wurtzite SiGe (space group P63mc) | r2SCAN | ΔHf 0.0 eV per atom
SrZn2 (space group Fd-3m) | revPBE | ΔHf -0.2 eV per atom
NbO8Ru2Ti (space group Cmmm) | LDA (remark: doubtful: it includes the strain energy of another functional's geometry) | ΔHf -2.2 eV per atom
Cd4SSe2Te (space group Cm) | LDA | ΔHf -0.5 eV per atom
CuO6Pb2Te (space group I4/m) | PBEsol | ΔHf -1.0 eV per atom
CoNiSi2V2 (space group R3m) | PET-OMat-S (machine-learned potential) | ΔHf -0.5 eV per atom
CuMnSe2 (space group P3m1) | PBE | ΔHf -0.3 eV per atom
Co2CuHf (space group P3m1) | PBE (remark: doubtful: it includes the strain energy of another functional's geometry) | ΔHf 0.3 eV per atom
ClNNi2 (space group P-4m2) | revTPSS (remark: doubtful: it includes the strain energy of another functional's geometry) | ΔHf 0.3 eV per atom
NaRb5Se3 (space group P-62m) | PBEsol (remark: doubtful: it includes the strain energy of another functional's geometry) | ΔHf -0.9 eV per atom
BaBi3 (space group Pm-3m) | MACE-MPA-0 (machine-learned potential) | ΔHf -0.5 eV per atom
BiO6Sn2Ta (space group Pmm2) | MACE-MPA-0 (machine-learned potential) (remark: doubtful: it includes the strain energy of another functional's geometry) | ΔHf -1.8 eV per atom
C2GePb3 (space group I-4m2) | PET-MAD-S 1.6 (machine-learned potential) | ΔHf 0.7 eV per atom
ordered Zr0.5Ti0.5N (space group P3m1) | PBEsol | ΔHf -2.0 eV per atom
germanium monohydride (space group P42/mmc) | PET-MAD-S 1.6 (machine-learned potential) (remark: doubtful: it relaxed to a cell whose proportions differ from the given one's by over 8%) | ΔHf 0.7 eV per atom
LuO8ScTa2 (space group P2) | MACE-MPA-0 (machine-learned potential) | ΔHf -3.4 eV per atom
NbO6Sr2Ti (space group P4/mmm) | PBEsol | ΔHf -3.1 eV per atom
O4SSeZn6 (space group P-3m1) | PBE+D3(BJ) | ΔHf -0.9 eV per atom
half-Heusler yttrium platinum bismuthide | SevenNet-0 (machine-learned potential) | ΔHf -1.0 eV per atom
GaN3ScY (space group Pmmm) | PBE | ΔHf -1.1 eV per atom
IrRu (space group P4/mmm) | SevenNet-l3i5 (machine-learned potential) | ΔHf 0.0 eV per atom
VZr7 (space group P-6m2) | BLYP (remark: doubtful: it includes the strain energy of another functional's geometry) | ΔHf 0.1 eV per atom
Mg3Pb3S8Zn2 (space group C2/m) | PBE | ΔHf -0.8 eV per atom
Y3InP4 (space group Pm-3m) | PBEsol | ΔHf -1.2 eV per atom